Simulation summary

Q: What does hybrid DFT (HSE06) give for the (Hᵢ + Hᵢ) complex in monoclinic zirconium dioxide (charge +1, spin 1/2, about C1 symmetry, nucleus: Zr with 7 O at 2.05 to 2.29 Å, 3.32 Å from the atom with the most spin) (remark: not checked against measurements; this charge is never the stable one)?
A: The C_Q(⁹¹Zr) is -21.9 MHz and the asymmetry parameter of the electric-field-gradient (EFG) tensor is 0.32.